Computed values

Compound & Symmetry & System & Method & Remark & Result & expt. \\
\hline
rock salt magnesia & - & (110) surface, 9.0 Å thick film & HSE & - & calculated band gap 3.42 eV & bulk MgO (Fm-3m): band gap = 7.8 eV (direct) \\
B27 titanium monosilicide & - & Ge atom occupying a Si lattice site, site fraction 1/16 & r²SCAN & doubtful: it includes the strain energy of another functional's geometry & substitution energy 0.39 eV & - \\
MgSiTe3 & R3m & two-dimensional structure, 3 layers & r²SCAN & - & density of states within about 0.2 eV of the Fermi level 0.424 states/eV per atom & - \\
hexagonal C$_2$SiTa & P6$_3$mc & neutral antisite Si on the C sublattice (3-fold site), 32-atom simulation cell & GGA-PBEsol & - & density of states within about 0.4 eV of the Fermi level 0.353 states/eV per atom & - \\
rhombohedral CN$_3$Ti$_4$ & R$\bar{3}$m & neutral Ti vacancy (next to 3 C and 3 N), 32-atom simulation cell & optB88-vdW & - & density of states within about 0.4 eV of the Fermi level 0.329 states/eV per atom & - \\
Cd2PCl & P3m1 & (11-20) surface, 6.5 Å film & PBE+D3(BJ) & - & electron affinity 4.17 eV & - \\
tetragonal Cu$_3$SbSe$_4$ & I$\bar{4}$2m & (100) surface, 5.6 Å thick film & r²SCAN & - & mean distance to the nearest neighbour 2.405 Å; distance between the film's outermost nuclei 5.777 Å; shortest distance between two atoms 2.338 Å & - \\
Cu3Al2 & C2/m & (100) surface, 7.1 Å film & GGA-PBEsol & - & density of states within about 0.2 eV of the Fermi level 0.344 states/eV per atom & - \\